compound, symmetry, theory, volume per atom [Å³/atom]
Pu2Pt, Pnma, MACE-MPA-0 (machine-learned potential), 24.7
VPtS4, C2/m, r2SCAN+rVV10, 18.4
Na2BeGeSe4, I-4, vdW-DF3-opt2, 23.8
Y4ScS4, I4/m, PET-MAD-S 1.6 (machine-learned potential), 22.4